## half-Heusler YNiBi in F-43m, cubic, (110) surface plane, film thickness 13.5 Å
r²SCAN results
electron affinity χ: 3.47 eV

## trigonal MgZnSSe in P3m1, trigonal, (11-20) surface plane, film thickness 7.9 Å
PBEsol results
electron affinity χ: 3.53 eV

## rutile SnO2 in P42/mnm, (001) surface, 6.5 Å film
r2SCAN+rVV10 results
electron affinity χ: 6.10 eV
measured: SnO2 (P42/mnm): electron affinity = 4.8 eV

## Al2BP3 in I-4m2, (100) surface, 3.6 Å film
PBEsol results
electron affinity χ: 3.98 eV

## rocksalt lead selenide in Fm-3m, cubic, (110) surface plane, film thickness 8.8 Å
PBE results
electron affinity χ: 3.56 eV
measured: PbSe (Fm-3m): electron affinity = 4.2 eV

## orthorhombic Cd4ZnS3Se2 in Imm2, orthorhombic, (100) surface plane, film thickness 6.2 Å
LDA results
electron affinity χ: 4.20 eV

## rhombohedral SnGe3 in R3m, rhombohedral, (11-20) surface plane, hydrogen-terminated film, 4.2 Å thick
r²SCAN results
electron affinity χ: 3.29 eV

## tetragonal strontium carbide, (110) surface plane, film thickness 14.6 Å
PBEsol results
electron affinity χ: 3.07 eV

## cubic cesium zirconium iodide, (111) surface plane, film thickness 13.3 Å
HSE06@PBE results
electron affinity χ: 3.08 eV

## monoclinic SnGeSi in C2/m, monoclinic, (001) surface plane, hydrogen-terminated film, 10.6 Å thick
PBEsol results
electron affinity χ: 3.85 eV

## rhombohedral ReAg2Cl6 in R-3, rhombohedral, sheet, 1 monolayer
vdW-DF-C09 results
electron affinity χ: 5.69 eV

## HfSnPt2S8, sheet
PBE results
electron affinity χ: 5.22 eV

## trigonal In3AlP4 in P3m1, trigonal, (11-20) surface plane, film thickness 10.2 Å
WC results
electron affinity χ: 3.92 eV

## tetragonal Ge2Si5C in I-4, tetragonal, (100) surface plane, film thickness 13.2 Å
PBEsol results
electron affinity χ: 4.49 eV

## rocksalt rubidium bromide in Fm-3m, cubic, (001) surface plane, film thickness 17.0 Å
PBEsol results
electron affinity χ: 1.63 eV

## orthorhombic GeSiO4 in Cmmm, orthorhombic, (100) surface plane, film thickness 12.1 Å
r²SCAN results
electron affinity χ: 4.83 eV

## WSeTe, sheet
PBEsol results
remark: doubtful
electron affinity χ: 3.84 eV

## tetragonal SnPbS2 in P4/mmm, tetragonal, (110) surface plane, film thickness 5.8 Å
PBEsol results
electron affinity χ: 2.99 eV

## La2NiSnO6 in P21/c, (010) surface, 8.7 Å film
PBE results
electron affinity χ: 4.08 eV

## trigonal ScInN2 in P3m1, trigonal, (11-20) surface plane, film thickness 7.1 Å
optB88-vdW results
electron affinity χ: 3.57 eV

## trigonal InGaPSb in P3m1, trigonal, (11-20) surface plane, film thickness 4.2 Å
PBEsol results
electron affinity χ: 3.91 eV

## AlN, (110) film, about 9 Å thick, with Ga for the outermost Al
PBE0@PBE results
electron affinity χ: 3.58 eV

## monoclinic SnGeSe2 in P21/m, monoclinic, sheet, 2-layer-thick film
LDA results
electron affinity χ: 4.28 eV

## rhombohedral InSbSeTe2 in R3m, rhombohedral, sheet, 2-layer-thick film
LDA results
remark: doubtful
electron affinity χ: 4.56 eV